First-principles data

Compound, System, Theory, Remark, Result
Ru(tmm)(CO)2 adsorbed on Ru(10-11), tmm: trimethylenemethane, optB88-vdW//rev-vdW-DF2, the same calculation in rev-vdW-DF2 missed its lab check, "formation energy ΔEf with respect to solid ruthenium and gaseous CH4, H2O and H2 4.49 eV"
H atom adsorbed on Mo(110) at a H precoverage of 8.0 nm⁻², simulation cell of 1.12 nm² in the surface plane, r2SCAN+rVV10//rev-vdW-DF2, the same calculation in rev-vdW-DF2 missed its lab check on clean surfaces, formation energy E_f with respect to gaseous H2 -0.75 eV; change in adsorption energy relative to the clean surface (positive = weaker binding) 0.06 eV
Ir(211) with adsorbed cyclo-CH2CH2CH2CH2CH2CH, -, RPBE//rev-vdW-DF2, the same calculation in rev-vdW-DF2 missed its lab check, formation energy relative to CH4(g) and H2(g) 5.08 eV
CC(O)CHC(C)O adsorbed on Rh(211) precovered with 5.6 O per nm², 1.07 nm² cell, rev-vdW-DF2, "this method missed its lab check on clean surfaces; the layer rearranges into a higher form than its reference, and a lower one may exist; the search may have missed a lower arrangement of the layer", "ΔEf (vs. CH4(g), H2O(g), H2(g)) 7.30 eV; change in adsorption energy relative to the clean surface (positive = weaker binding) 1.53 eV"
Ta((CH3)3CN)(HN(CH3)2)(N(CH3)2)2(NH) adsorbed on N-terminated ε-TaN(10-11), -, r2SCAN+rVV10//rev-vdW-DF2, the same calculation in rev-vdW-DF2 missed its lab check, "formation energy ΔEf with respect to solid tantalum and gaseous CH4, NH3 and H2 3.32 eV"
a-InGaZnO (In:Ga:Zn = 2:1:1) with one O atom replaced by Cl, "O site, host d(O–In) = 2.10, 2.17, 2.19, 2.38 Å, EF = E_CBM, μ = ½E(Cl2) and ½E(O2)", DFT (r2SCAN), a learned potential made the glass; not checked against measurements; one site in one model, "defect formation energy, q = +1 1.48 eV"
F at an interstitial site in amorphous In-Ga-Zn oxide (In:Ga:Zn = 1:4:1 at. ratio), "fluoride site at q = -1, F–Ga bond lengths 1.96 and 2.11 Å, Fermi level at the CBM, referenced to ½F2", DD-PBE0, a learned potential made the glass; not checked against measurements; one site in one model, "defect formation energy, q = -1 -3.62 eV"
CCCHCCO on the (111) surface of copper, -, optB88-vdW//rev-vdW-DF2, the same calculation in rev-vdW-DF2 missed its lab check, "ΔEf (vs. CH4(g), H2O(g), H2(g)) 9.13 eV"
an O vacancy holding one H in amorphous In-Ga-Zn oxide (In:Ga:Zn = 3:2:1), "mean over sites, Fermi level at the conduction band minimum, against ½O2 and ½H2", DD-PBE0, "a learned potential made the glass; not checked against measurements; some of its traps are shallow in r2SCAN, and may ionise in a larger cell", "defect formation energy, q = -1 4.23 eV"
Co(CH3C(O)CHC(CH2)O)(acac) adsorbed on Si-terminated CoSi2(111), acac: acetylacetonate, RPBE//rev-vdW-DF2, the same calculation in rev-vdW-DF2 missed its lab check, "formation energy ΔEf with respect to solid cobalt and gaseous CH4, H2O and H2 13.45 eV"
adsorbed SiI2OH on silicon-terminated MoSi2(10-11) (hexagonal polymorph), -, rev-vdW-DF2, this method missed its lab check, "ΔE_form (ref. H2O(g), SiH4(g), HI(g), H2(g)) -3.62 eV"
interstitial O2 in an amorphous In–Ga–Zn oxide with atomic ratio In:Ga:Zn = 1:1:4, "void-adjacent site, q = 0 geometry: triplet O2, no metal bond on one O, d(O–Zn) = 2.38 Å for the other, EF = E_CBM, referenced to gas-phase O2", DFT (r2SCAN), "a learned potential made the glass; not checked against measurements, and a related check on crystals missed; without dispersion; one site in one model", "defect formation energy, q = 0 0.74 eV; defect formation energy, q = -1 0.05 eV; defect formation energy, q = -2 -0.30 eV"
Si-terminated C49-TiSi2(021) slab (cell edges a < c < b) with adsorbed TiI2, -, optB88-vdW//rev-vdW-DF2, the same calculation in rev-vdW-DF2 missed its lab check, formation energy E_f with respect to solid titanium and gaseous HI and H2 -4.21 eV
self-trapped holes (a peroxide at charge +2) in amorphous InGaZnO4 of low density (4.75 g/cm³), "mean over sites at the top of the valence band, Fermi level at the conduction band minimum, against the perfect film", HISS, "a learned potential made the glass; not checked against measurements, and a related check on crystals missed", "defect formation energy, q = +2 4.63 eV"
O interstitial in amorphous Ga-Zn-O (Ga:Zn = 1:1), "at a site where it rests at charge 0 as a peroxide ion, with O bonded to Ga at 1.98 Å, Zn at 2.15 Å, and O bonded to Ga at 1.92 Å, Zn at 1.98 Å, Zn at 2.15 Å, Fermi level at the conduction band minimum, against ½O2", DFT (r2SCAN), "a learned potential made the glass; not checked against measurements, and a related check on crystals missed; one site in one model", "defect formation energy, q = 0 0.87 eV; defect formation energy, q = -2 -1.27 eV"
SiHN(C(CH3)(NCH(CH3)2))(CH(CH3)2) adsorbed on Ni-terminated δ-Ni2Si(100) (axes b < a < c), -, rev-vdW-DF2, this method missed its lab check, "ΔE_form (ref. CH4(g), NH3(g), SiH4(g), H2(g)) 3.93 eV"
Cl on O's site in amorphous In-Ga oxide (In:Ga = 1:1), "at an O site originally bonded to Ga at 1.85 Å, Ga at 1.88 Å, Ga at 2.04 Å, Fermi level at the conduction band minimum, against ½Cl2 and ½O2", hybrid DFT (HSE06), a learned potential made the glass; not checked against measurements; one site in one model, "defect formation energy, q = +1 2.22 eV"
Cl at an interstitial site in amorphous In-Ga-Zn oxide (In:Ga:Zn = 2:2:1 at. ratio), "three-coordinate chloride site when q = -1, r(Ga–Cl) = 2.48 Å, r(In–Cl) = 2.61 and 2.95 Å, EC − EF = 0, ½Cl2 reference state", hybrid DFT (HSE06), a learned potential made the glass; not checked against measurements; one site in one model, "defect formation energy, q = -1 -0.33 eV"
"cyclo[CH2CH2CHCHCH] adsorbate on CsCl-type RuSi(110), Ru/Si-terminated", -, r2SCAN+rVV10//rev-vdW-DF2, the same calculation in rev-vdW-DF2 missed its lab check, formation energy relative to CH4(g) and H2(g) 4.99 eV
CHC(CH)OH on the (111) surface of nickel, -, RPBE//rev-vdW-DF2, the same calculation in rev-vdW-DF2 missed its lab check, "ΔEf (vs. CH4(g), H2O(g), H2(g)) 4.85 eV"
a-InGaZnO (In:Ga:Zn = 4:2:3) with one O atom replaced by N, "mean over sites, EF = Ec, versus ½N2 and ½O2", DD-PBE0, "a learned potential made the glass; not checked against measurements, and a related check on crystals missed", "defect formation energy, q = +1 5.89 eV; defect formation energy, q = -1 3.65 eV"
H_O (one H on an O site) in amorphous In-Ga-Zn oxide with In:Ga:Zn = 3:1:2, "mean over sites, EF = Ec, versus ½O2 and ½H2", DD-PBE0, a learned potential made the glass; not checked against measurements, "defect formation energy, q = +1 3.09 eV"
CH3C(C)CH2 adsorbed on Mo/N-terminated β-Mo2N(001), -, RPBE//rev-vdW-DF2, the same calculation in rev-vdW-DF2 missed its lab check, formation energy relative to CH4(g) and H2(g) 4.21 eV
surface-bound CH3N on aluminum-terminated θ-CuAl2(001), -, r2SCAN+rVV10//rev-vdW-DF2, the same calculation in rev-vdW-DF2 missed its lab check, "ΔEf (vs. CH4(g), NH3(g), H2(g)) -0.32 eV"
OH adsorbed on Si-terminated ZrSi2(021) (axes c < a < b), -, optB88-vdW//rev-vdW-DF2, the same calculation in rev-vdW-DF2 missed its lab check, formation energy relative to H2O(g) and H2(g) -1.50 eV
CCC* on Al/Ir-terminated IrAl(110), -, r2SCAN+rVV10//rev-vdW-DF2, the same calculation in rev-vdW-DF2 missed its lab check, formation energy relative to CH4(g) and H2(g) 6.59 eV
adsorbed Al(CH3CH(CH3)O)(C2H5) on γ-TiAl(110) with Al termination, -, optB88-vdW//rev-vdW-DF2, the same calculation in rev-vdW-DF2 missed its lab check, "formation energy ΔEf with respect to solid aluminum and gaseous CH4, H2O and H2 0.59 eV"
CHCHCCHC adsorbed on Co(0001), -, RPBE//rev-vdW-DF2, the same calculation in rev-vdW-DF2 missed its lab check, formation energy relative to CH4(g) and H2(g) 7.58 eV
Ta(CH3O)/Al3Ta(110) (Al-terminated), -, rev-vdW-DF2, this method missed its lab check, "formation energy ΔEf with respect to solid tantalum and gaseous CH4, H2O and H2 1.18 eV"